Calculations on copper(II) bromide in C2/m, No. 12 with PET-OMat-S (machine-learned potential) (remark: doubtful: it includes the strain energy of another functional's geometry) yield a formation energy of -0.44 eV/atom. Experiment gives it a formation enthalpy of -0.4785 eV/atom (298 K).
With HSE06, we obtain for SrCaMgH6 in P3m1, No. 156 a calculated band gap of 3.35 eV.
With HSE12s, we obtain for Sr2CrO3H in Immm, No. 71 (remark: not the ground state) a largest spin moment on one atom of 2.432 μB.
With revTPSS, we obtain for MnPd9Au2 in P4/mmm, No. 123 a volume of 14.9 Å³/atom.